rev-vdW-DF2 gives a (10-10) slab of Al3 Pd4 Zr1 (R-3m) (6.3 Å slab) (remark: doubtful: it includes the strain energy of another functional's geometry) a γ_surf of 1.75 J m⁻².
SevenNet-0 (machine-learned potential) gives a neutral Te antisite on the S site (Te_S) (site 3 of 3) in Ga2 In2 S3 Te1 (P3m1) (32 atoms per supercell, pure elements as reference) (remark: doubtful: it includes the strain energy of another functional's geometry) a formation energy E_f of 0.51 eV.
vdW-DF2 gives the (100) surface of SrSbO2Cl (Cmcm) (8.5 Å film) an IP of 6.19 eV.
DFT-HSE06 predicts that Be2Ge2PAs3 (C2) has a calculated largest energy gap near the Fermi level of 1.385 eV and a calculated highest occupied to lowest unoccupied eigenvalue gap of 1.385 eV.
PET-MAD-S 1.6 (machine-learned potential) gives a (100) slab of Ru1 Sn2 (I4/mcm) (9.5 Å slab) a γ_surf of 1.12 J m⁻².
AFQMC gives Li1 Mg1 Na1 Te2 (Cm) a crystal binding energy relative to isolated atoms of 2.986 eV per atom.
PET-OMAD-S (machine-learned potential) predicts that Ir2 Si1 (Fm-3m) has a bulk modulus K of 268 GPa.
DFT-r2SCAN predicts that a (10-10) slab of Co1 Rh2 (P-3m1) (9.1 Å slab) has an avg. NN distance rNN of 2.521 Å, a film thickness measured between the outermost atomic centers of 8.234 Å and a minimum distance between any two atoms of 2.355 Å.